{"formula": "hydroxylated (-111) face of monoclinic-phase HfO2 bearing 2.3 terminal and 2.3 bridging OH groups per square nanometer", "case": "surface Hf atom (bonded to 6 O, and to O of the adsorbate; 1.8 Å below the adsorbate-free surface's top heavy atom; one of 2 alike) beside reacted hexafluoroacetylacetone (enol) (split into C5HF6O2 (on Hf) and H (on O)), coverage 0.76 per nm²", "xc": "r²SCAN ΔSCF on r²SCAN+rVV10 geometries", "remark": "its lab check passed, but had no case like this; its calibration, in a metal, may not carry over; other products may be lower; less sure for a transition metal in a compound", "BE(Hf 4f7/2) relative to E_vac of the surface prior to adsorption (single-line experimental calibration) [eV]": 21.48}